Li2ZnSiSe4 (I-4), on the lattice of Li2CdSiSe4 by MS2 => calculated smallest direct gap 3.085 eV
MgAg2SnS4 (I-4) by HSE => calculated band gap 1.99 eV
InAl2B2N5 (Imm2), +3% uniaxial strain along [001], other dimensions held by DSH => calculated smallest direct gap 3.935 eV
NaInO$_{2}$ (R3m, #160) by HSEsol => volume 12.4 Å³ per atom
Y$_{2}$SeS$_{2}$ (C2/c, #15) by DFT-LDA => energy of mixing from Y2Se3 and Y2S3 in the C2/c structure -4.003 meV/atom
Ba3GeO5 (P-43m) by BLYP => volume 20.4 Å³ per atom
hexagonal HfB$_{2}$ by r²SCAN => lattice constant a 3.136 Å, lattice constant c 3.480 Å, density 11.21 g/cm³, mean distance to the nearest neighbour 2.044 Å [lab value: a = 3.142, c = 3.476 Å (hexagonal), density = 11.1 g/cm³ (C32, calculated from X-ray lattice constants)]
MnTa2O6 (C2/m) by PBEsol+U => calculated band gap 2.62 eV
PbSiO$_{3}$ (Pm-3m, #221), -3% equibiaxial strain in (001) by GGA-PBEsol => energy relative to the unstrained cell 17.66 meV/atom, mean in-plane stress, positive in tension -9.763 GPa
As$_{2}$SSe$_{2}$ (R-3m, #166), -1.5% equibiaxial strain in (0001) by vdW-DF-cx => lowest optical phonon at the zone centre (negative if imaginary) 68.66 cm⁻¹
Ti2VMoN4 (P-6m2) by HSE12+SOC => density of states within about 0.2 eV of the Fermi level 0.321 states/eV per atom
NdGeBi (Cmcm, #63) by HSE => volume 26.9 Å³ per atom
ZrNi2In (P63/mmc) by SCAN => volume 15.7 Å³ per atom
V$_{2}$MoO$_{8}$ (Cmm2, #35), ε_[100] = -1%, uniaxial by vdW-DF-cx => calculated smallest direct gap 1.442 eV
Ta5MoSi2 (P-4m2) by PET-MAD-S 1.6 (machine-learned potential) => elastic constant C44 89.44 GPa, Poisson's ratio (Hill average) 0.268, longitudinal speed of sound in a polycrystal 4.828 km/s, transverse speed of sound in a polycrystal 2.718 km/s, elastic Debye temperature 355.9 K
NiAu2Zn (P4/mmm) by PET-OMAD-S (machine-learned potential) (remark: without LO-TO splitting) => top optical phonon 201 cm⁻¹
Cd2La2CuAgP4 (Cm), on the lattice of Mg2La2CuAgP4 by HSE12 => calculated smallest direct gap 1.118 eV
Ru4Al3Ge (Pmmm) by GGA-PBEsol => volume 13.2 Å³ per atom
La2CuSi (Fm-3m) by optB88-vdW => lowest optical phonon at the zone centre (negative if imaginary) 60.58 cm⁻¹
Ca$_{2}$Ag$_{2}$SeTeF$_{2}$ (P4mm, #99) by PET-MAD-S 1.6 (machine-learned potential) => shear modulus (Hill average) 26.44 GPa, Young's modulus (Hill average) 69.23 GPa, elastic constant C11 105.7 GPa, elastic constant C12 41.12 GPa, elastic constant C13 44.32 GPa, elastic constant C33 78.16 GPa
Pb2Sn2TeS2Se (Cm) by r²SCAN => mean distance from S to its 6 nearest neighbours 2.988 Å, mean distance from Te to its 6 nearest neighbours 3.191 Å
TaAu$_{3}$ (P-6m2, #187) by r²SCAN => resistivity times mean free path, ρλ (in the basal plane) 10.42 10⁻¹⁶ Ω m², resistivity times mean free path, ρλ (along c) 14.00 10⁻¹⁶ Ω m²
Nb$_{3}$Ru (Fm-3m, #225) by HISS => volume 16.3 Å³ per atom
NaScCdH6 (P-6) by DFT-LDA => calculated smallest direct gap 2.858 eV